First-principles data

r²SCAN predicts that the V-Cr compound V3Cr2 (space group I4/mmm) has a formation energy of 0.02 eV per atom.